Computed values

C adatom over second-layer C, dangling bond backed by three Si, near the SiO2 interface on polar 4H-SiC, 0.5 Å into the amorphous SiO2 from interface 1, the Si face, (0001), of 4H-SiC against SiO2, total charge 0, reaction: C• + HF → C-F + H / r2SCAN+rVV10 (remark: one path at one site in one model; the released atom ends up bonded, not free; an end point may not be fully relaxed; not checked against measurements) / energy change from the isolated neutral dangling bond and gaseous HF to the final state: -0.86 eV
interface model 2 of SiO2 on Si(001), Si dangling bond (backed by three Si, a model of the Pb1 centre) near the interface, 1.1 Å into the Si from interface 2, total charge 0, reaction: Si• + HF → Si-F + H / DFT-r2SCAN (remark: one path at one site in one model; the released atom ends up bonded, not free; an end point may not be fully relaxed; the products have a lower arrangement; not checked against measurements) / energy change from the isolated neutral dangling bond and gaseous HF to the final state: -0.35 eV
In dangling-bond defect (two In–As back bonds, one In–O) in the interfacial region of HfO2 on In-terminated InAs(001), 0.3 Å into the InAs from interface 1, the upper cation-terminated (001) face of InAs against HfO2, total charge 0, reaction: among the atoms of In• + HF, a step that breaks As-In and F-H and forms As-H / DFT-HSE06 (remark: one path at one site in one model; not checked against measurements) / energy change from the isolated neutral dangling bond and gaseous HF to the final state: -0.28 eV